First-principles data

| crystal | system | theory | remark | ΔE_ads relative to the clean surface (positive = weaker adsorption) [eV] |
|---|---|---|---|---|
| COOH adsorbed on the Mo(110) surface with 2.3 preadsorbed acetylacetonate ligands per nm² | 1.75 nm² cell, acac: acetylacetonate | optB88-vdW//rev-vdW-DF2 | the same calculation in rev-vdW-DF2 missed its lab check on clean surfaces; the layer has a lower arrangement that the search missed; the clean surface's cell may differ in width | 0.42 |
| IrCp(CO)2 adsorbed on Ir(211) precovered with 7.7 NH per nm² | 1.82 nm² cell | rev-vdW-DF2 | this method missed its lab check on clean surfaces; an adsorbate's ring lies on the surface, and has nearly left its metal; a pose with a barely broken bond is lower; an adsorbed state may be short-lived; it may split as it lands | 2.09 |